Task: estimate the transition-state theory on r2SCAN+rVV10 result for the reaction [C2H3O2]* + MoOF4 → F* + [C2H3O2]MoOF3 at a full inhibitor layer of acetic acid (bound by AcOH + OH* → C2H3O2* + H2O; 3.4 per nm²) on non-crystalline SiO2 with 4.1 surface OH groups per square nanometer (A = 1.45 nm², P = 10 Pa) (remark: not checked against measurements; one patch of a glass that a learned potential made; the slab has a lower form; with estimated vibrations).
Answer: Arrhenius desorption energy E_des of the gaseous product, T = 400 °C 0.96 eV, log₁₀ of the Arrhenius prefactor for desorption of the gaseous reaction product, in s⁻¹, at 400 °C 19.3 and log10 k in s⁻¹ for the product desorption step at 400 °C 12.1

Q: What does transition-state theory on ωB97M-V//r2SCAN+rVV10 give for the reaction N-H* + SiMe3(NEt2) → N-SiMe3* + HNEt2 (SiMe3(NEt2) = (diethylamino)trimethylsilane) on a-Si3N4 with 4.3 NH2/nm² and 4.3 NH/nm² (A = 1.16 nm², P = 10 Pa) (remark: not checked against measurements; its edge-sharing tetrahedra may be unusually reactive; one patch of a glass that a learned potential made; the slab has a lower form)?
A: The Arrhenius desorption energy E_des of the gaseous product, T = 250 °C is 0.58 eV and the log10 k in s⁻¹ for the product desorption step at 250 °C is 11.5.

Task: estimate the transition-state theory on ωB97M-V//r2SCAN+rVV10 result for the reaction OH* + HexSH → C6H13S* + H2O (HexSH = hexanethiol) on non-crystalline HfO2 with 6.7 surface OH groups per square nanometer (A = 1.19 nm², P = 10 Pa) (remark: not checked against measurements; one patch of a glass that a learned potential made).
Answer: Arrhenius desorption energy E_des of the gaseous product, T = 250 °C 0.79 eV and log10 k in s⁻¹ for the product desorption step at 250 °C 8.8

Q: What does transition-state theory on optB88-vdW//r2SCAN+rVV10 give for the reaction Ru(tmm)(CO)3 → Ru(tmm)(CO)2* + CO (Ru(tmm)(CO)3 = tricarbonyl(trimethylenemethane)ruthenium) on non-crystalline Ta2O5 with 4.7 surface OH groups per square nanometer (A = 1.27 nm², P = 10 Pa) (remark: not checked against measurements; one patch of a glass that a learned potential made; the slab has a lower form)?
A: The Arrhenius desorption energy E_des of the gaseous product, T = 250 °C is 0.22 eV and the log10 k in s⁻¹ for the product desorption step at 250 °C is 12.2.

Task: estimate the transition-state theory on optB88-vdW//r2SCAN+rVV10 result for the reaction O-H* + MoOF4 → O-MoOF3* + HF at a full inhibitor layer of acetylacetone (enol) (bound by Hacac + OH* → C5H7O2* + H2O; 3.6 per nm²), less one molecule per cell, on amorphous Al2O3 with 7.2 OH per nm² (1.11 nm² cell, gas at 10 Pa) (remark: not checked against measurements; one patch of a glass that a learned potential made; the slab has a lower form; with estimated vibrations).
Answer: Arrhenius desorption energy E_des of the gaseous product, T = 400 °C 0.34 eV and log10 k in s⁻¹ for the product desorption step at 400 °C 11.6